Relaxed structures from a DFT study of the step N-H* + HfCl4 → N-HfCl3* + HCl on amorphous Si3N4 with 4.3 NH2 and 4.3 NH per nm²

They can include metastable forms, forms that only their symmetry keeps from distorting, and reference structures, such as a clean host or a free molecule. Many lattices were held, and may come from another functional. Learned potentials proposed many of the starting structures, and made any amorphous part.

A slab (3 Cl, 27 H, 1 Hf, 46 N and 31 Si atoms), relaxed in r2SCAN+rVV10 with the first 39 atoms held:
108
Lattice="10.7284 0 0 0.5929 10.8538 0 0 0 21" pbc="T T F"
H 2.188 4.547 4.75
H 5.754 2.33 4.93
H 10.494 4.26 4.919
H 3.997 7.335 5.148
H 6.981 8.052 5.168
H 3.483 2.948 5.339
H 5.228 4.858 5.536
H 6.258 10.457 5.477
Si 1.007 4.578 5.648
H 1.956 8.568 5.759
H 10.335 1.802 5.928
N 3.734 6.919 6.032
Si 5.192 1.868 6.228
N 8.811 6.255 6.233
H 2.967 10.382 6.224
N 5.474 0.144 6.303
N 3.711 2.662 6.286
H 8.732 0.884 6.356
H 11.187 8.916 6.358
N 0.959 6.191 6.456
Si 7.428 7.49 6.464
N 8.138 0.096 6.578
Si 4.791 5.75 6.632
Si 2.231 7.385 6.617
N 10.335 8.554 6.769
N 1.193 3.546 7.026
Si 10.277 6.88 7.151
N 3.258 10.443 7.183
Si 10.619 2.415 7.251
N 6.178 6.616 7.272
Si 6.696 0.455 7.458
Si 2.89 3.427 7.524
Si 9.291 9.658 7.533
N 6.376 2.136 7.59
N 9.094 3.269 7.735
Si 8.696 4.95 7.664
N 7.897 8.588 7.654
N 3.942 4.813 7.887
N 2.371 7.853 8.293
N 0.537 1.128 8.304
Si 2.261 0.793 8.371
Si 3.49 9.26 8.38
N 9.794 5.974 8.528
Si 7.503 3.028 8.586
N 7.275 4.738 8.643
N 3.042 2.279 8.781
N 4.983 8.627 8.751
Si 6.641 8.914 8.792
Si 6.426 6.2 8.965
N 7.106 10.528 9.094
N 9.646 10.512 9.066
Si 10.531 0.249 9.637
Si 3.928 5.095 9.576
N 3.434 10.561 9.559
N 7.04 7.585 9.849
Si 1.967 7.067 9.852
N 2.303 5.343 10.027
N 5.014 6.287 9.991
N 7.819 2.447 10.197
Si 10.03 5.745 10.178
N 4.656 3.799 10.35
Si 8.427 10.315 10.263
Si 3.691 2.453 10.383
Si 4.706 7.942 10.369
N 0.962 9.669 10.359
N 10.523 4.093 10.472
N 0.384 7.039 10.508
N 3.038 7.992 10.885
N 4.764 1.263 10.982
N 10.523 1.365 11.005
Si 9.451 2.775 10.999
Si 4.395 10.704 11.014
Si 1.414 4.274 11.103
N 8.961 8.841 11.124
H 5.107 4.025 11.235
Si 10.637 8.56 11.179
Si 6.486 1.769 11.296
N 8.732 6.01 11.253
Si 7.912 7.493 11.304
N 5.266 9.274 11.341
N 2.28 2.74 11.436
N 7.406 0.373 11.642
Si 2.144 9.349 11.584
Si 1.29 1.366 11.951
H 8.569 5.296 11.955
N 2.935 10.824 12.05
H 5.756 9.108 12.216
N 6.289 2.892 12.541
H 7.91 10.688 12.491
N 9.122 3.265 12.625
N 0.866 8.802 12.625
N 1.316 4.772 12.729
H 6.967 3.605 12.751
N 7.019 7.606 12.777
H 0.945 5.685 12.961
H 6.348 6.878 13.005
H 9.861 3.804 13.066
H 5.578 2.777 13.25
H 8.609 2.686 13.275
H 0.98 8.143 13.383
N 0.955 1.809 13.635
H 7.561 7.82 13.605
H 10.715 2.057 13.81
Cl 4.312 5.153 13.911
Hf 2.462 3.614 13.953
H 1.22 1.057 14.267
Cl 3.916 1.72 14.457
Cl 1.421 4.129 15.978

A slab (3 Cl, 27 H, 1 Hf, 46 N and 31 Si atoms), relaxed in rev-vdW-DF2 with the first 39 atoms held:
108
Lattice="10.7284 0 0 0.5929 10.8538 0 0 0 21" pbc="T T F"
H 2.188 4.547 4.75
H 5.754 2.33 4.93
H 10.494 4.26 4.919
H 3.997 7.335 5.148
H 6.981 8.052 5.168
H 3.483 2.948 5.339
H 5.228 4.858 5.536
H 6.258 10.457 5.477
Si 1.007 4.578 5.648
H 1.956 8.568 5.759
H 10.335 1.802 5.928
N 3.734 6.919 6.032
Si 5.192 1.868 6.228
N 8.811 6.255 6.233
H 2.967 10.382 6.224
N 5.474 0.144 6.303
N 3.711 2.662 6.286
H 8.732 0.884 6.356
H 11.187 8.916 6.358
N 0.959 6.191 6.456
Si 7.428 7.49 6.464
N 8.138 0.096 6.578
Si 4.791 5.75 6.632
Si 2.231 7.385 6.617
N 10.335 8.554 6.769
N 1.193 3.546 7.026
Si 10.277 6.88 7.151
N 3.258 10.443 7.183
Si 10.619 2.415 7.251
N 6.178 6.616 7.272
Si 6.696 0.455 7.458
Si 2.89 3.427 7.524
Si 9.291 9.658 7.533
N 6.376 2.136 7.59
N 9.094 3.269 7.735
Si 8.696 4.95 7.664
N 7.897 8.588 7.654
N 3.942 4.813 7.887
N 2.371 7.853 8.293
N 0.531 1.125 8.317
Si 2.26 0.796 8.381
Si 3.489 9.256 8.391
N 9.791 5.98 8.542
Si 7.501 3.02 8.602
N 7.275 4.734 8.655
N 3.046 2.283 8.796
N 4.986 8.617 8.768
Si 6.647 8.919 8.811
Si 6.432 6.2 8.978
N 7.1 10.544 9.117
N 9.647 10.496 9.088
Si 3.929 5.088 9.587
N 3.427 10.559 9.582
Si 10.54 0.237 9.664
Si 1.958 7.069 9.866
N 7.052 7.587 9.872
N 2.295 5.334 10.035
N 5.025 6.275 10.02
N 7.819 2.436 10.221
Si 10.012 5.735 10.2
Si 8.424 10.322 10.299
Si 3.692 2.451 10.409
N 4.676 3.792 10.362
Si 4.717 7.933 10.397
N 0.968 9.648 10.398
N 10.516 4.078 10.488
N 11.103 7.028 10.55
N 3.044 7.975 10.918
N 4.77 1.261 11.019
N 10.525 1.347 11.047
Si 9.448 2.761 11.033
Si 4.403 10.695 11.044
Si 1.409 4.272 11.133
Si 10.626 8.552 11.235
N 8.944 8.844 11.192
Si 6.484 1.78 11.336
H 5.136 4.022 11.256
N 8.708 5.985 11.288
Si 7.895 7.481 11.356
N 5.291 9.266 11.373
N 2.286 2.739 11.481
Si 2.155 9.333 11.635
N 7.421 0.388 11.698
Si 1.296 1.356 12.001
H 8.568 5.269 12.008
N 2.954 10.812 12.104
H 5.736 9.077 12.28
H 7.906 10.68 12.544
N 6.272 2.939 12.566
N 9.122 3.264 12.673
N 0.867 8.795 12.686
H 7.002 3.602 12.81
N 1.305 4.779 12.769
N 6.993 7.578 12.84
H 0.931 5.704 12.991
H 9.886 3.798 13.103
H 6.346 6.821 13.083
H 8.642 2.656 13.336
H 5.579 2.792 13.303
H 0.978 8.136 13.458
N 0.962 1.8 13.699
H 7.533 7.834 13.669
H 10.709 2.031 13.884
Hf 2.455 3.636 14.02
Cl 4.286 5.203 14.003
H 1.247 1.043 14.331
Cl 3.927 1.743 14.512
Cl 1.382 4.139 16.04

A slab (3 Cl, 27 H, 1 Hf, 46 N and 31 Si atoms), relaxed in PBEsol with the first 39 atoms held:
108
Lattice="10.7284 0 0 0.5929 10.8538 0 0 0 21" pbc="T T F"
H 2.188 4.547 4.75
H 5.754 2.33 4.93
H 10.494 4.26 4.919
H 3.997 7.335 5.148
H 6.981 8.052 5.168
H 3.483 2.948 5.339
H 5.228 4.858 5.536
H 6.258 10.457 5.477
Si 1.007 4.578 5.648
H 1.956 8.568 5.759
H 10.335 1.802 5.928
N 3.734 6.919 6.032
Si 5.192 1.868 6.228
N 8.811 6.255 6.233
H 2.967 10.382 6.224
N 5.474 0.144 6.303
N 3.711 2.662 6.286
H 8.732 0.884 6.356
H 11.187 8.916 6.358
N 0.959 6.191 6.456
Si 7.428 7.49 6.464
N 8.138 0.096 6.578
Si 4.791 5.75 6.632
Si 2.231 7.385 6.617
N 10.335 8.554 6.769
N 1.193 3.546 7.026
Si 10.277 6.88 7.151
N 3.258 10.443 7.183
Si 10.619 2.415 7.251
N 6.178 6.616 7.272
Si 6.696 0.455 7.458
Si 2.89 3.427 7.524
Si 9.291 9.658 7.533
N 6.376 2.136 7.59
N 9.094 3.269 7.735
Si 8.696 4.95 7.664
N 7.897 8.588 7.654
N 3.942 4.813 7.887
N 2.371 7.853 8.293
N 0.533 1.13 8.307
Si 2.26 0.795 8.375
Si 3.482 9.257 8.392
N 9.794 5.977 8.539
Si 7.504 3.022 8.592
N 7.275 4.736 8.652
N 4.986 8.622 8.744
N 3.045 2.281 8.79
Si 6.644 8.926 8.802
Si 6.424 6.201 8.971
N 7.106 10.547 9.108
N 9.652 10.505 9.075
Si 10.542 0.245 9.65
Si 3.927 5.081 9.586
N 3.427 10.56 9.578
Si 1.97 7.069 9.862
N 7.02 7.599 9.879
N 2.296 5.335 10.039
N 5.019 6.273 10.006
N 7.821 2.433 10.208
Si 10.022 5.74 10.198
Si 8.431 10.331 10.281
Si 3.686 2.448 10.401
N 4.672 3.787 10.36
Si 4.735 7.939 10.372
N 0.975 9.653 10.365
N 10.514 4.083 10.491
N 0.386 7.03 10.54
N 3.058 7.986 10.896
N 4.769 1.259 11.007
N 10.523 1.351 11.031
Si 9.446 2.761 11.017
Si 4.402 10.695 11.037
Si 1.41 4.271 11.131
Si 10.64 8.56 11.208
N 8.957 8.852 11.162
Si 6.481 1.776 11.311
H 5.155 3.984 11.255
N 8.722 6.007 11.285
Si 7.906 7.498 11.339
N 5.285 9.269 11.36
N 2.281 2.739 11.467
Si 2.163 9.343 11.598
N 7.42 0.389 11.679
Si 1.295 1.357 11.981
H 8.556 5.266 11.978
N 2.952 10.818 12.091
H 5.811 9.068 12.226
N 6.263 2.944 12.531
H 7.896 10.67 12.516
N 9.11 3.271 12.65
N 0.879 8.808 12.651
H 7.02 3.577 12.786
N 1.313 4.768 12.767
N 7.003 7.634 12.817
H 0.938 5.693 12.99
H 9.884 3.8 13.075
H 6.33 6.898 13.059
H 8.629 2.66 13.313
H 5.573 2.788 13.276
H 0.991 8.154 13.426
H 7.559 7.855 13.645
N 0.952 1.8 13.67
H 10.699 2.049 13.838
Hf 2.444 3.609 14.01
Cl 4.27 5.151 14.108
H 1.221 1.038 14.304
Cl 3.92 1.733 14.461
Cl 1.358 4.06 16.021
